DFT results

compound, space group, case, method, calculated smallest direct gap [eV], observed
ordered Ga0.6Al0.4P(010), Cm, 5.7 Å film, PBE+D4, 0.688, -
Bi3SbSeTe5, Cm, "(010) surface, 8.6 Å film", PBEsol+D3, 0.444, -
trimagnesium diphosphide(11-20), P-3m1, 10.3 Å film, PBEsol, 0.818, bulk Mg3P2 (Ia-3): band gap = 1.6 eV (approximate value)
CuInPI, R3m, "(11-20) surface, 18.6 Å film", LDA, 0.762, -